Simulation summary

ZnB2O4 in I-4 by r2SCAN → ρ<sub>calc</sub> 4.32 g/cm³, cohesive energy of the solid 5.92 eV per atom [lab value: ZnB2O4 (phase not stated): density = 4.2 g/cm³ (single crystal)]
rhombohedral BaLaCu<sub>3</sub> in R-3m by r2SCAN → ρ<sub>calc</sub> 5.88 g/cm³, energy relative to the most stable decomposition products 1 meV atom⁻¹, cohesive energy of the solid 3.66 eV per atom, electronic density of states at the Fermi level N(E<sub>F</sub>) 0.67 per eV per atom